DFT results

At the HSE06 (partly with r2SCAN force constants) + T-matrix and Boltzmann transport level, Zn on Si's site in 3C-SiC (space group F-43m) (charge -2, no free-carrier scattering) (remark: the same calculation in r2SCAN missed its lab check on dopants that give free carriers; the defect's scattering is probably a little low; may not be converged in the phonon mesh) shows a κ$_{lat}$(300 K) at a defect concentration of 1×10¹⁷ cm⁻³ of 538 W/(m K), a κ$_L$ at 300 K with 1 × 10¹⁸ defects/cm³ of 517 W/(m K), a lattice thermal conductivity (LTC) with 1 × 10^19 defects/cm^3 at T = 300 K of 426 W/(m K), a lattice contribution to the thermal conductivity at 300 K with 1 × 10²⁰ defects per cm³ of 250 W/(m K) and a phononic thermal conductivity at 300 K with 1 × 10²¹ defects per cubic centimetre of 111 W/(m K).